Simulation summary

CaMoO<sub>3</sub> (No. 74) by r²SCAN -> enthalpy of formation -2.59 eV per atom; vs lab value: CaMoO3 (Pnma): formation enthalpy -2.566 eV/atom
CsInTe<sub>2</sub> (No. 119) by r²SCAN -> enthalpy of formation -0.89 eV per atom
tetragonal BaO2 (I4/mmm) by HSE06 -> enthalpy of formation -1.91 eV per atom; vs lab value: formation enthalpy -630 kJ/mol, or -2.18 eV/atom (tetragonal, 298 K)
BiPoTh (No. 129) by r²SCAN+rVV10 -> enthalpy of formation -0.90 eV per atom